Calculated properties

crystal & method & net magnetic moment [μB/atom] \\
\hline
brucite (Mg(OH)$_{2}$) & HSE06+D3 & 0.0 \\